| Formula | Space group | measured | Functional | Remark | Result |
|---|---|---|---|---|---|
| Re (0001)/AgScO2 (0001) stack | - | - | r2SCAN+rVV10 | this method failed a lab check: work of separation | work of separation 2.18 J/m² |
| AgIn5Se8 (001)/GaAs (100) stack, lattice match 2 | - | - | r2SCAN+rVV10 | - | work of separation 0.778 J/m²; shortest distance across 2.51 Å; interface dipole -0.468 eV |
| Ca2PI (0001) with a rhombohedral Ga2O3 (0001) overlayer | - | - | r2SCAN+rVV10 with HSE06 band edges | - | valence offset (film less substrate) -1.53 eV; conduction offset (film less substrate) 0.777 eV |
| TaMoN (001)/SiC2N4 (100) stack, lattice match 2 | - | - | r2SCAN+rVV10 | - | shortest distance across 2.19 Å |
| Bi2Al4O9 (001)/Sr3Ti2O7 (001) stack | - | - | r2SCAN+rVV10 | - | work of separation 0.793 J/m²; shortest distance across 2.29 Å; interface dipole 1.08 eV |
| cubic C (110)/B6O (01-12) stack | - | - | r2SCAN+rVV10 | - | shortest distance across 1.54 Å |
| BaSiN2 (010)/CuGaSe2 (110) stack | - | - | r2SCAN+rVV10 | - | work of separation 0.455 J/m²; shortest distance across 3.39 Å; interface dipole -2.40 eV |
| Fm-3m CaO(100) on C2/m In2Ge2O7(010) | - | - | r2SCAN+rVV10 with HSE06 band edges | - | valence offset (film less substrate) 1.34 eV; conduction offset (film less substrate) 2.78 eV |
| WSe2 (0001) with an InGaAs2 (112) [zincblende (110)] overlayer | - | - | r2SCAN+rVV10 with HSE06 band edges | - | valence offset (film less substrate) 0.152 eV; conduction offset (film less substrate) -0.705 eV |
| TiN (100)/CuCrO2 (01-12) stack, lattice match 2 | - | - | r2SCAN+rVV10 | this method failed a lab check: work of separation | work of separation 2.18 J/m² |
| rocksalt MgSe | Fm-3m, no. 225 | MgSe (zinc blende, F-43m): band gap = 4.05 eV (300 K) | DFT-HSE06 | - | calculated band gap 2.65 eV |
| InTaO4 (11-1) with a BiCuS2 (001) overlayer | - | - | r2SCAN+rVV10 with HSE06 band edges | - | valence offset (film less substrate) 2.34 eV; conduction offset (film less substrate) -1.82 eV |
| monolayer BiOI supported on W (111) | - | - | r2SCAN+rVV10 | the sheet didn't stay whole | unrelaxed work of separation 0.903 J/m²; spacing 2.54 Å; work function of the contact 4.29 eV; change of vacuum level on adding the sheet -0.147 eV |
| monolayer WSSe stacked on monolayer MoSe2 | - | - | r2SCAN+rVV10 with HSE06 band edges | - | electron barrier from the lower sheet into the upper 0.492 eV |
| intermetallic Tm6Fe2Al | Immm, no. 71 | - | DFT-r2SCAN | - | bulk modulus 60 GPa |
| AlGaN (Al content 56.25%)–AlGaN (Al content 12.5%) heterointerface, pseudomorphic on GaN(10−10) | - | - | HSE06+SOC | - | electron barrier from the first layer into the second -0.437 eV; calculated first layer's gap 4.12 eV; calculated second layer's gap 3.42 eV |